DFT results

| formula | system | method | remark | energy relative to the same capacitor with a polar film [meV per formula unit] | part of the energy relative to the polar capacitor that comes from the two interfaces and the field [J/m²] |
|---|---|---|---|---|---|
| short-circuit capacitor model of (001) Hf0.5Zr0.5O2 in the monoclinic P21/c structure, contacted on both sides by RuO2(100) with O termination | 8 cation planes thick, ordered alloy, clamped to the polar phase's lattice, twofold axis a along the polar phase's long axis, rutile RuO2 strained to fit the film, abrupt single-domain model | PBEsol on r²SCAN+rVV10 geometries | not checked against measurements; an energy is sensitive to spin; the reference film became distorted at an interface | -2 | 0.45 |
| shorted capacitor of monoclinic (P21/c) ZrO2 (001) between RuAl(110) electrodes | 8 cation planes thick, clamped to the polar phase's lattice, twofold axis a along the polar phase's long axis, CsCl-type RuAl strained to fit the film, abrupt single-domain model | RPBE on r²SCAN+rVV10 geometries | not checked against measurements | -85 | -0.14 |
| short-circuited metal-insulator-metal stack of Rh(110), monoclinic P21/c ZrO2(001) and Rh(110) | single-domain abrupt model, 8 cation planes, clamped to the polar phase's lattice, twofold axis a along the polar phase's long axis, fcc Rh strained to the film | PBEsol on r²SCAN+rVV10 geometries | not checked against measurements | -45 | 0.00 |